{"formula": "BaZnSn", "sg": "C2/m, monoclinic", "xc": "PET-OMat-S (machine-learned potential)", "remark": "without LO-TO splitting", "highest zone-center phonon frequency [cm-1]": 141}